Formula & Symmetry & System & Method & Remark & Result \\
\hline
LiSrAs & Pnma, no. 62 & (102) surface & r²SCAN & - & surface energy 0.8 J/m2 \\
Sc2GeS & I41/amd & temperature: 300, mass of: S, mass: 16.0 & Boltzmann equation in r2SCAN, with S's mass set to 16 & - & mean width of the phonons, as a share of their frequency, at 300 K by the Boltzmann equation in r2SCAN, with one element's mass changed 0.86 %; share of the lattice thermal conductivity that is tunnelling between modes at 300 K by the Boltzmann equation in r2SCAN, with one element's mass changed 1.61 %; share of the heat-carrying phonons' scattering that is by four-phonon collisions at 300 K by the Boltzmann equation in r2SCAN, with one element's mass changed 6.0 %; free path beyond which half of the heat is carried at 300 K by the Boltzmann equation in r2SCAN, with one element's mass changed 57.4 nm \\
Zr9TiIn2 & Pmmm & - & PBEsol & - & net moment 0.0 μB/atom \\
chalcopyrite zinc silicon arsenide & - & - & a symmetry test for polarity (on r2SCAN+rVV10's structure) & - & ideal switching field 0 MV/cm \\
Sr$_2$Ag$_3$Al & Cm, no. 8 & (20$\bar{1}$) surface & r²SCAN & - & surface energy 0.6 J/m2 \\
Sr$_3$ReN$_4$ & Fmm2, no. 42 & - & r²SCAN & - & energy of formation -0.8 eV/atom \\
Zn$_2$CoTa$_2$O$_8$ & C2/c, no. 15 & - & HSE06 & - & theoretical band gap 4.1 eV \\
Zr2BS & R-3m & - & r²SCAN & - & energy of formation -1.4 eV/atom \\
manganese(III) arsenate & P2$_1$/c, no. 14 & - & HSE06 & - & free path beyond which half of the heat is carried at 300 K by the Boltzmann equation in HSE06 10.4 nm; share of the heat-carrying phonons' scattering that is by four-phonon collisions at 300 K by the Boltzmann equation in HSE06 17.7 % \\
strontium copper tellurate & I4/m, no. 87 & - & r2SCAN+U & - & theoretical least direct gap 2.23 eV \\
RbNaTa$_2$O$_6$ & Amm2, no. 38 & - & HSE06 & - & theoretical band gap 3.7 eV \\
KAlSb$_4$ & Pnma, no. 62 & - & r2SCAN, from the elastic constants & - & longitudinal sound speed of a polycrystal 3.18 km/s; shear sound speed of a polycrystal 1.92 km/s; Debye temperature from the elastic constants 193 K \\
Ti$_4$N$_5$ & I4/m, no. 87 & species: O2 & r²SCAN & - & energy given off on taking up O2 6.00 eV per molecule; mass that the first step takes up as O2 48.9 % \\
samarium dititanate & Fd$\bar{3}$m, no. 227 & - & an optimally tuned hybrid (PBE-based) & 4f levels left out & theoretical excess of the least direct gap over the band gap, by the optimally tuned hybrid 0.00 eV; tuned share of exact exchange at short range 22.5 %; spread of the Wannier function that it's tuned on 1.25 Å² \\
MgZrN2 & I41/amd & - & G0W0 from r2SCAN & - & electrons' onset of fast impact ionisation by G0W0 7.92 eV; theoretical band gap by G0W0, as the ionisation rates use it 1.67 eV; holes' onset of fast impact ionisation by G0W0 4.5 eV; lifetime of electrons 15 eV above the conduction bottom by G0W0 0.94 fs \\
CuGa2AsS2 & I-4m2 & - & a photodiode's simulation (drift-diffusion, with HSE06's gap and AMSET on r2SCAN's bands) & - & photodiode bandwidth 17.88 GHz; bandwidth-efficiency product 17.88 GHz; saturation current density 877.4 A/cm²; quantum efficiency at 355 nm 100 % \\